DFT results

PdPb2 (space group Fm-3m)
functional: PBE
net magnetic moment: 0.00 μB/atom

monoclinic WTeO$_6$ (space group P2$_1$/c)
functional: HSE06
net magnetic moment: 0.00 μB/atom

tetragonal Mg$_3$Hg$_2$ (space group P4/mbm)
functional: PBE
net magnetic moment: 0.00 μB/atom

cubic ScNi (space group Pm-3m)
functional: r²SCAN
net magnetic moment: 0.00 μB/atom

columbite-type zinc metavanadate
functional: r²SCAN
net magnetic moment: 0.00 μB/atom

orthorhombic PbTiO$_3$ (lead(II) titanate) (space group Cmcm)
functional: r2SCAN+rVV10
net magnetic moment: 0.00 μB/atom

GaAl4N5 (space group P3m1)
functional: r²SCAN
net magnetic moment: 0.00 μB/atom

SrPd3In2 (space group P6mm)
functional: r²SCAN
net magnetic moment: 0.00 μB/atom

orthorhombic ThGeO$_4$ (thorium orthogermanate) (space group Cmcm)
functional: r²SCAN
net magnetic moment: 0.00 μB/atom

rhombohedral ScAl$_3$(BO$_3$)$_4$ (space group R32)
functional: r²SCAN
net magnetic moment: 0.00 μB/atom

tetragonal Pd$_2$PtIn (space group I4/mmm)
functional: r²SCAN
net magnetic moment: 0.00 μB/atom

tetragonal HfVH$_3$ (space group P4/nmm)
functional: r²SCAN
net magnetic moment: 0.00 μB/atom

TlBiO2 (space group P2/c)
functional: HSE06
net magnetic moment: 0.00 μB/atom

rhombohedral Ti$_3$Al$_2$C$_4$ (space group R-3m)
functional: r²SCAN
net magnetic moment: 0.00 μB/atom

tetragonal PbSnSeS (space group P4mm)
functional: rev-vdW-DF2
net magnetic moment: 0.00 μB/atom

tetragonal Cd$_2$GeSe$_4$ (space group I-4)
functional: r2SCAN+rVV10
net magnetic moment: 0.00 μB/atom

Ba2PtAuSb2 (space group P-6m2)
functional: r2SCAN+rVV10
net magnetic moment: 0.00 μB/atom

cubic Rb$_2$LiGdCl$_6$ (space group Fm-3m)
functional: r2SCAN+rVV10
remark: the magnetic order is undecided
net magnetic moment: 0.70 μB/atom

tetragonal RbGaO$_2$ (space group I-42d)
functional: r²SCAN
net magnetic moment: 0.00 μB/atom

tetragonal Yb$_3$Tl$_2$H$_2$ (space group I4/mmm)
functional: r²SCAN
net magnetic moment: 0.00 μB/atom

tetragonal ZrTcSb (space group I4/mmm)
functional: r²SCAN
net magnetic moment: 0.00 μB/atom

cubic AcAu$_3$ (space group Fm-3m)
functional: r²SCAN
net magnetic moment: 0.00 μB/atom

hexagonal YbCdGe (space group P-62m)
functional: r²SCAN
net magnetic moment: 0.00 μB/atom

cubic Lu$_2$IrPt (space group Fm-3m)
functional: r²SCAN
net magnetic moment: 0.00 μB/atom